When a Ti atom (bonded to 1 H at 1.75 Å and 6 N at 2.12 to 2.27 Å; bonded to the added H; 4.3 Å into the electrode from the electrode's outer plane) at interstitial H (3.3 Å into the electrode from the electrode's outer plane) in a stack of TiN(001)/m-ZrO₂(010)/TiN(001) stack with 5.5 extra O atoms per nm² is calculated with r2SCAN ΔSCF (remark: atoms' shifts narrowly missed their lab check; one small model of the interface; a lower structure may be missing), the XPS binding-energy shift of Ti 2p from the same atom's defect-free value is 0.00 eV.

When Ir on Ti's site in rutile TiO2 (space group P42/mnm) (charge -1, atom: Ti with 6 O at 1.90 to 2.00 Å, 2.9 Å from the defect) is calculated with PBEsol ΔSCF on r2SCAN geometries (remark: such values missed their lab check, which had only other elements; less sure, as charge may have moved towards the hole), the ΔE_B(Ti 2p) relative to the perfect crystal is -0.46 eV.

When the F-Ti pair (Fᵢ–Ti_Hf) in monoclinic HfO₂ (space group P2₁/c, no. 14) (charge -1, atom: Ti with 7 O at 1.86 to 2.49 Å, part of the defect) is calculated with PBEsol ΔSCF on r2SCAN geometries (remark: such values missed their lab check, which had only other elements), the ΔE_B(Ti 2p) relative to Ti_Hf (q = 0) is -0.31 eV.

We ran HSE06 ΔSCF on r2SCAN geometries on the Ti-Mg pair (Ti_Hf–Mg_Hf) in HfZrO₄ (space group Pc, no. 7) (polar orthorhombic phase, Hf and Zr in alternate (001) planes, charge -2, atom: Ti with 7 O at 1.80 to 2.46 Å, part of the defect) (remark: such values missed their lab check, which had only other elements) and found that its ΔE_B(Ti 2p) relative to Ti_Hf (q = 0) is -0.55 eV.

When a Ti atom (bonded to 4 N at 2.05 to 2.13 Å and 2 O at 2.14 to 2.21 Å; bonded to the added N; in the electrode's outer plane that the polarization points towards) at N on O's site (1.5 Å outside the electrode's outer plane that the polarization points towards) in a stack of o-phase Hf₀.₅Zr₀.₅O₂ MIM stack (TiN(111) electrodes, O excess of 5.6 atoms nm⁻²) is calculated with LAK ΔSCF on r2SCAN geometries (remark: atoms' shifts narrowly missed their lab check; one small model of the interface; the oxide has a head-to-head domain wall), the XPS binding-energy shift of Ti 2p from the same atom's defect-free value is -0.01 eV.

When a Ti atom (bonded to 5 N at 2.01 to 2.16 Å and 1 F at 2.21 Å; bonded to the added F; in the electrode's outer plane) at F on O's site (2.0 Å into the amorphous SiO2 from the electrode's outer plane) in a stack of amorphous SiO₂ sandwiched between TiN(001) electrodes with 1.7 additional O atoms/nm² is calculated with LAK ΔSCF on r2SCAN geometries (remark: atoms' shifts narrowly missed their lab check; one small model of the interface), the XPS binding-energy shift of Ti 2p from the same atom's defect-free value is 0.23 eV.